{"compound": "Lu2ScAuO6", "space_group": "P-1", "method": "SevenNet-0 (machine-learned potential)", "bulk modulus B [GPa]": 151}
{"compound": "Li2C2N2SeS", "space_group": "P1", "system": "P1 order with 67% unlike pairs", "method": "hybrid DFT (HSE06)", "volume [A^3/atom]": 22.2}
{"compound": "C18H10S4", "space_group": "P-1", "system": "P = 4 GPa", "method": "r2SCAN+D3(BJ)", "remark": "doubtful", "hole effective mass (harmonic mean over directions) [mₑ]": 0.807}
{"compound": "PbS", "space_group": "Amm2", "experiment": "PbS (phase not stated): band gap 0.41 eV (bulk crystal)", "method": "EV93", "computed E_gap [eV]": 0.25}